First-principles data

We ran DFT-r2SCAN on HfYGe2N5 (space group P21/m, No. 11) and found that its ρ is 6.71 g/cm^3 and its E_coh is 5.61 eV/atom.
When PtCuSe2 (space group P2/m, No. 10) is calculated with r2SCAN+rVV10, the ρ is 9.17 g/cm^3, the energy above the lowest-energy combination of other phases is 40 meV per atom, the E_coh is 4.21 eV/atom and the total density of states (TDOS) at EF is 0.21 per eV per atom.
We ran DFT-r2SCAN on CoK2O3 (space group Cmce, No. 64) and found that its ρ is 3.03 g/cm^3, its energy above the lowest-energy combination of other phases is -26 meV per atom and its E_coh is 3.99 eV/atom.
When V2Ru3O10 (space group P42/mnm, No. 136) is calculated with r2SCAN+rVV10, the ρ is 6.21 g/cm^3, the energy above the lowest-energy combination of other phases is 20 meV per atom, the E_coh is 5.69 eV/atom and the total density of states (TDOS) at EF is 0.24 per eV per atom.
We ran DFT-r2SCAN on Ge2IrO6 (space group P21/c, No. 14) and found that its ρ is 8.19 g/cm^3, its energy above the lowest-energy combination of other phases is 9 meV per atom, its E_coh is 5.07 eV/atom and its total density of states (TDOS) at EF is 0.18 per eV per atom.
When Ir3Pt2P2 (space group I41/amd) is calculated with r2SCAN+rVV10, the ρ is 16.84 g/cm^3, the energy above the lowest-energy combination of other phases is 3 meV per atom, the E_coh is 6.43 eV/atom and the total density of states (TDOS) at EF is 0.30 per eV per atom.
When CuAgI2 (space group I-42d, No. 122) is calculated with r2SCAN+rVV10, the ρ is 5.82 g/cm^3, the energy above the lowest-energy combination of other phases is 26 meV per atom and the E_coh is 2.76 eV/atom.
We ran DFT-r2SCAN on IrLuO4 (space group Pnnm, No. 58) and found that its ρ is 9.19 g/cm^3, its energy above the lowest-energy combination of other phases is 32 meV per atom and its E_coh is 5.87 eV/atom.
When HfTiSbSe6 (space group P312) is calculated with r2SCAN+rVV10, the ρ is 6.14 g/cm^3, the energy above the lowest-energy combination of other phases is 152 meV per atom, the E_coh is 4.28 eV/atom and the total density of states (TDOS) at EF is 0.43 per eV per atom.
When ZnMg2O3 (space group Cmc21, No. 36) is calculated with DFT-r2SCAN, the ρ is 3.80 g/cm^3, the energy above the lowest-energy combination of other phases is 73 meV per atom and the E_coh is 4.69 eV/atom.
When In2SbTe2 (space group Cm, No. 8) is calculated with r2SCAN+rVV10, the ρ is 5.51 g/cm^3, the energy above the lowest-energy combination of other phases is 68 meV per atom and the E_coh is 2.90 eV/atom.
When LiSc2O3 (space group Immm) is calculated with DFT-r2SCAN, the ρ is 3.91 g/cm^3, the energy above the lowest-energy combination of other phases is 37 meV per atom, the E_coh is 6.23 eV/atom and the total density of states (TDOS) at EF is 0.25 per eV per atom.
We ran DFT-r2SCAN on Ba2Ge2Bi (space group Pmn21, No. 31) and found that its ρ is 5.56 g/cm^3, its energy above the lowest-energy combination of other phases is 68 meV per atom and its E_coh is 3.57 eV/atom.
When VZrTe4 (space group P2/m, No. 10) is calculated with r2SCAN+rVV10, the ρ is 6.41 g/cm^3, the energy above the lowest-energy combination of other phases is 74 meV per atom, the E_coh is 4.22 eV/atom and the total density of states (TDOS) at EF is 0.36 per eV per atom.
We ran DFT-r2SCAN on AlCa3N3 (space group P4/mmm, No. 123) and found that its ρ is 2.77 g/cm^3, its E_coh is 4.40 eV/atom and its total density of states (TDOS) at EF is 0.225 per eV per atom. In the lab, AlCa3N3 (monoclinic, P21/c) shows a density of 2.993 g/cm³ (single crystal, calculated from X-ray cell).
When RuAgS3 (space group P21, No. 4) (without spin polarization) is calculated with r2SCAN+rVV10, the ρ is 6.07 g/cm^3, the E_coh is 4.24 eV/atom and the total density of states (TDOS) at EF is 0.247 per eV per atom.